{"formula": "ordered Ta0.75Nb0.25CoSi", "sg": "P-43m", "xc": "M06-SX", "NbCoSi–TaCoSi mixing energy (F-43m endmembers as reference) [meV/atom]": -0.164}